Computed values

Q: What does r2SCAN+rVV10//rev-vdW-DF2 give for SiH2F2 on Co/Si-terminated CoSi(100) (remark: the same calculation in rev-vdW-DF2 missed its lab check; some starts fell apart, so it may be short-lived; the slab's lower magnetic state isn't used)?
A: The binding energy to the surface (negative if bound) is -1.45 eV and the formation energy E_f with respect to gaseous HF, SiH4 and H2 is -4.05 eV.

Task: estimate the optB88-vdW//rev-vdW-DF2 result for CH2NH adsorbed on the Si-terminated NbSi2(10-12) surface (remark: the same calculation in rev-vdW-DF2 missed its lab check).
Answer: binding energy to the surface (negative if bound) -1.87 eV and formation energy E_f with respect to gaseous CH4, NH3 and H2 0.47 eV

Q: What does vdW-DF2 give for NH3 on an initially clean (100) surface of TiN (associative (non-dissociative) adsorption at 0.86 nm⁻²) (remark: the same calculation in r2SCAN+rVV10 missed its lab check)?
A: The ΔE_ads (negative means binding) is -0.80 eV.

Task: estimate the r2SCAN+rVV10//rev-vdW-DF2 result for CH3OH adsorbed on the Si-terminated NiSi2(111) surface (remark: the same calculation in rev-vdW-DF2 missed its lab check).
Answer: binding energy to the surface (negative if bound) -0.60 eV and formation energy E_f with respect to gaseous CH4, H2O and H2 0.68 eV

Task: estimate the r2SCAN+rVV10//rev-vdW-DF2 result for CH3OH(ads) on CH2CHCH2-precovered Mo(110) with a CH2CHCH2 areal density of 2.7 × 10^14 cm⁻² (surface cell area 1.12 nm²) (remark: the same calculation in rev-vdW-DF2 missed its lab check on clean surfaces).
Answer: binding energy to the surface (negative if bound) -0.76 eV and change in adsorption energy relative to the clean surface (positive = weaker binding) 0.21 eV

Task: estimate the RPBE-D3//r2SCAN+rVV10 result for NH3 adsorbed on bare GaN(10-10) (coverage 1.01 per nm², intact) (remark: not checked against measurements).
Answer: ΔE_ads (negative means binding) -1.39 eV

Task: estimate the ωB97M-V//r2SCAN+rVV10 result for acetylacetone (enol) adsorbed on Si(111), with one H on each top Si atom (associative (non-dissociative) adsorption at 0.87 nm⁻²) (remark: not checked against measurements; at best metastable, as a reacted form is lower in r2SCAN+rVV10).
Answer: ΔE_ads (negative means binding) -0.43 eV

Task: estimate the RPBE-D3//r2SCAN+rVV10 result for MoF6 adsorbed on 4H-SiC(0001), with one OH on each top Si atom (coverage 1.02 per nm², intact) (remark: not checked against measurements; the gap nearly closes, so it's sensitive to the cell and method; an idealized termination).
Answer: ΔE_ads (negative means binding) -0.30 eV